According to DD-RSH-CAM, Gd_In in rhombohedral ZnInGaO₄ (indium gallium zinc oxide) (space group R3m) has a lowest stable net charge of 0.00 e.